Calculated properties

At the r²SCAN level, CoRuTe4 [No. 14] shows a ρ_calc of 8.40 g/cc, a formation energy with respect to competing phases of 37 meV atom⁻¹, a cohesive energy of 3.60 eV/atom and a DOS(EF) of 0.32 per eV per atom. At the r²SCAN level, Co5Ga [C2/m] shows a ρ_calc of 8.93 g/cc, a formation energy with respect to competing phases of 41 meV atom⁻¹, a cohesive energy of 4.43 eV/atom and a DOS(EF) of 0.71 per eV per atom. At the r²SCAN level, Lu3AlO6 [Cmc21] shows a ρ_calc of 8.75 g/cc, a formation energy with respect to competing phases of 30 meV atom⁻¹ and a cohesive energy of 7.07 eV/atom. At the r²SCAN level, LaNi4Ir [No. 65] shows a ρ_calc of 10.65 g/cc, a formation energy with respect to competing phases of 3 meV atom⁻¹, a cohesive energy of 5.26 eV/atom and a DOS(EF) of 0.80 per eV per atom.